Crystal	Symmetry	Method	Calculated E<sub>g</sub> (direct) [eV]
S3O4Br6	C2	HSE06	3.40